{"formula": "junction between Si and Si₀.₀₆₂₅Ge₀.₉₃₇₅, strained to Si₀.₆₈₇₅Ge₀.₃₁₂₅ (001)", "xc": "HSE06 with spin–orbit coupling", "electron barrier from Si into Si₀.₀₆₂₅Ge₀.₉₃₇₅ [eV]": 0.555, "hole barrier from Si into Si₀.₀₆₂₅Ge₀.₉₃₇₅ [eV]": -0.822, "calculated bandgap of Si [eV]": 0.918, "calculated bandgap of Si₀.₀₆₂₅Ge₀.₉₃₇₅ [eV]": 0.651}
{"formula": "Pm-3m Ni3Si(100) on Pm-3m SrTiO3(100)", "xc": "r2SCAN+rVV10", "remark": "this method failed a lab check: work of separation", "ideal work of separation [J/m^2]": 2.38}
{"formula": "hexagonal Cd(0001)/rhombohedral YOF(0001)", "xc": "r2SCAN+rVV10", "shortest film–substrate distance [angstrom]": 2.85, "potential step due to the interface dipole [eV]": 0.416}
{"formula": "orthorhombic CaZrO₃(010) with a fcc Ag(110) overlayer, coincidence cell 4", "xc": "r2SCAN+rVV10 with HSE06 band edges", "remark": "this method failed a lab check: a barrier's change between two metals on one substrate", "E_c − E_F at the interface [eV]": 2.02, "E_F − E_v at the interface [eV]": 3.62}
{"formula": "junction between Al₀.₆₈₇₅Ga₀.₃₁₂₅As and In₀.₁₈₇₅Al₀.₅₆₂₅Ga₀.₂₅As, strained to In₀.₁₈₇₅Al₀.₅₆₂₅Ga₀.₂₅As (110)", "xc": "HSE06 with spin–orbit coupling", "electron barrier from Al₀.₆₈₇₅Ga₀.₃₁₂₅As into In₀.₁₈₇₅Al₀.₅₆₂₅Ga₀.₂₅As [eV]": -0.0713, "hole barrier from Al₀.₆₈₇₅Ga₀.₃₁₂₅As into In₀.₁₈₇₅Al₀.₅₆₂₅Ga₀.₂₅As [eV]": -0.0360, "calculated bandgap of Al₀.₆₈₇₅Ga₀.₃₁₂₅As [eV]": 1.92, "calculated bandgap of In₀.₁₈₇₅Al₀.₅₆₂₅Ga₀.₂₅As [eV]": 1.81}
{"formula": "Pm-3m Ti3AlC(100) on R-3m Bi2Se3(0001)", "xc": "r2SCAN+rVV10", "remark": "this method failed a lab check: work of separation", "ideal work of separation [J/m^2]": 2.22}
{"formula": "bilayer with InOCl on top of SnS", "xc": "r2SCAN+rVV10", "binding energy E_b [meV/Å^2]": 10.8, "d_int [angstrom]": 3.41, "interface dipole barrier [eV]": 0.00807}
{"formula": "NiAl(110) deposited on tetragonal zirconia-structured HfO₂(001)", "xc": "r2SCAN+rVV10 with HSE06 band edges", "E_c − E_F at the interface [eV]": 1.56}
{"formula": "tetragonal PbTiO₃(100)/orthorhombic Sc₂Te₃(001) stack", "xc": "r2SCAN+rVV10 with HSE06 band edges", "hole barrier from PbTiO₃ into Sc₂Te₃ [eV]": -2.79, "electron barrier from Sc₂Te₃ into PbTiO₃ [eV]": -0.266}
{"formula": "rhombohedral GeTe(11-20)/hexagonal Ba₄Ta₂O₉(0001)", "xc": "r2SCAN+rVV10", "ideal work of separation [J/m^2]": 0.239, "shortest film–substrate distance [angstrom]": 3.43, "potential step due to the interface dipole [eV]": 0.761}
{"formula": "MnFe2Co3", "sg": "P4/mmm", "xc": "r2SCAN", "ρ_calc [g cm⁻³]": 8.25, "energy relative to the most stable decomposition products [meV atom⁻¹]": 2, "E_coh per atom [eV/atom]": 4.68, "density of states at the Fermi level [per eV per atom]": 0.15}
{"formula": "rhombohedral SmSI(0001)/rhombohedral Ba₃Nb₂O₈(0001) stack", "xc": "r2SCAN+rVV10 with HSE06 band edges", "remark": "4f levels left out", "hole barrier from SmSI into Ba₃Nb₂O₈ [eV]": -0.809, "electron barrier from Ba₃Nb₂O₈ into SmSI [eV]": -3.82}
{"formula": "junction between In₀.₂₅Al₀.₅Ga₀.₂₅N and AlN, strained to GaN (0001)", "xc": "HSE06 with spin–orbit coupling", "electron barrier from In₀.₂₅Al₀.₅Ga₀.₂₅N into AlN [eV]": 1.57, "calculated bandgap of In₀.₂₅Al₀.₅Ga₀.₂₅N [eV]": 2.93, "calculated bandgap of AlN [eV]": 5.08}
{"formula": "trigonal BaMg₂Sb₂(10-11)/orthorhombic InI(010) stack", "xc": "r2SCAN+rVV10 with HSE06 band edges", "hole barrier from BaMg₂Sb₂ into InI [eV]": 0.429, "electron barrier from InI into BaMg₂Sb₂ [eV]": 0.179}
{"formula": "tetragonal ZrO₂(101)/trigonal SrZn₂P₂(0001) stack", "xc": "r2SCAN+rVV10 with HSE06 band edges", "hole barrier from ZrO₂ into SrZn₂P₂ [eV]": -3.91, "electron barrier from SrZn₂P₂ into ZrO₂ [eV]": 0.340}
{"formula": "Pna21 CdP2(100) on I4/mmm Bi2O2Se(112)", "xc": "r2SCAN+rVV10", "ideal work of separation [J/m^2]": 0.804, "shortest film–substrate distance [angstrom]": 2.37, "potential step due to the interface dipole [eV]": 0.318}
{"formula": "fcc Ag(110)/orthorhombic InS(010)", "xc": "r2SCAN+rVV10", "remark": "this method failed a lab check: work of separation", "ideal work of separation [J/m^2]": 1.15}
{"formula": "I4/mmm Ca4Bi2O(001) on Pm-3m Ca3SnO(100)", "xc": "r2SCAN+rVV10", "ideal work of separation [J/m^2]": 0.849, "shortest film–substrate distance [angstrom]": 2.20, "potential step due to the interface dipole [eV]": 0.425}
{"formula": "fcc Pt(100)/tetragonal MgSiAs₂(001)", "xc": "r2SCAN+rVV10", "shortest film–substrate distance [angstrom]": 2.29, "potential step due to the interface dipole [eV]": 0.662}
{"formula": "rhombohedral Pt₃Te₄(0001)/rhombohedral CaPdF₆(01-12)", "xc": "r2SCAN+rVV10", "remark": "this method failed a lab check: work of separation", "ideal work of separation [J/m^2]": 0.352}
{"formula": "WSTe on SnS", "xc": "r2SCAN+rVV10 with HSE06 band edges", "electron barrier from SnS into WSTe [eV]": -0.0629}
{"formula": "trigonal CaMg₂Sb₂(0001)/tetragonal Ga₂AsP(100) [zincblende (110)] stack", "xc": "r2SCAN+rVV10 with HSE06 band edges", "hole barrier from CaMg₂Sb₂ into Ga₂AsP [eV]": 0.605, "electron barrier from Ga₂AsP into CaMg₂Sb₂ [eV]": 0.0198}
{"formula": "P42/nmc HfO2(100) on F-43m GaSb(110)", "xc": "r2SCAN+rVV10", "ideal work of separation [J/m^2]": 0.952, "shortest film–substrate distance [angstrom]": 1.82, "potential step due to the interface dipole [eV]": -1.43}
{"formula": "ZrS2 on MoSe2", "xc": "r2SCAN+rVV10", "binding energy E_b [meV/Å^2]": 15.5, "d_int [angstrom]": 3.44, "interface dipole barrier [eV]": 0.0928}